Calculated properties

intermetallic Rh4NiIn5 (110) (#123), 6.6 Å thick; r2SCAN+rVV10; surface energy σ 1.5 J m⁻²